First-principles data

Hf3AlN (#63), substitutional Ru on the Hf site (Ru_Hf) (15-fold site), 1 in 18 by DFT-r2SCAN => lattice parameter a 3.291 angstrom, lattice parameter b 11.27 angstrom, unit-cell edge length c 8.802 angstrom, average bond length at the dopant site (2 nearest neighbors) 2.345 angstrom, relative variation of the volume per atom -1.741 %
TiCoGa2, (001) film, about 9 Å thick (on the ordered crystal's own axes) by rMS-RPBEl => vacuum work function 4.16 eV
(110) Ba5Ca surface (#123), 10.3 Å film by DFT-r2SCAN => average nearest-neighbour interatomic distance 4.171 angstrom, geometric slab thickness excluding atomic radii 7.129 angstrom, separation of the closest pair of atoms 3.987 angstrom
SrPbHf2O6 (#38), substitutional In on the Pb site (In_Pb), 1 in 4 by DFT-PBEsol => total magnetization of the cell 1 μB, largest local magnetic moment (spin contribution) 0.203 μB